Computed values

AlZr2 in I4/mcm by MACE-MPA-0 (machine-learned potential) → energy of formation -0.32 eV per atom
In4ZnMgO8 in F-43m by r²SCAN+rVV10 → energy of formation -2.00 eV per atom
AgNbHf in P4/nmm by mBEEF → energy of formation -0.11 eV per atom
SrCa2Cl6 in P-62m by MACE-MPA-0+D3(BJ) (machine-learned potential) → energy of formation -2.64 eV per atom
Ba4SnP in P4/mmm by DFT (r2SCAN) → energy of formation -0.86 eV per atom
ordered PbSe0.5Te0.5 in P-3m1 by SG4 → energy of formation -0.27 eV per atom
Sn5SSe3Te in I4mm by hybrid DFT (HSE06) → energy of formation -0.34 eV per atom
Tl2TeCl2Br4 in I4/m by DFT-LDA → energy of formation -0.88 eV per atom
BaB2PbO6 in R-3 by DFT (r2SCAN) → energy of formation -2.33 eV per atom
Al3InSbAs3 in Pm by DFT (r2SCAN) → energy of formation -0.46 eV per atom
Mo2WB2 in P4/mbm by revTPSS → energy of formation -0.42 eV per atom
LaAuZn2Ga in I4mm by r²SCAN+rVV10+SOC → energy of formation -0.61 eV per atom
W7Ir in C2/m by hybrid DFT (HSE06) → energy of formation 0.09 eV per atom
In4AlN4Sb in R3m by LAK (remark: doubtful: it includes the strain energy of another functional's geometry) → energy of formation -0.11 eV per atom
CdInCsBr6 in P312 by DFT (PBEsol) → energy of formation -1.22 eV per atom
AgSrI5Br in P1 by DFT (PBEsol) → energy of formation -0.89 eV per atom